Computed values

We ran DD-r2SCANH with spin-orbit coupling on Cd2InGaGe2N6 [P21] and found that its DD-r2SCANH minimum direct gap minus fundamental gap is 0.00 eV.

We ran DD-r2SCANH with spin-orbit coupling on the tantalum iridium gallium arsenide Ta2Ir2GaAs [I-42d, tetragonal] and found that its DD-r2SCANH minimum direct gap minus fundamental gap is 0.00 eV.

When NaLi2CaAlSiN4 [Pc, monoclinic] is calculated with DD-r2SCANH, the DD-r2SCANH minimum direct gap minus fundamental gap is 0.00 eV.

When SbSe2 [C2/m, monoclinic] is calculated with DD-r2SCANH with spin-orbit coupling, the DD-r2SCANH minimum direct gap minus fundamental gap is 0.08 eV.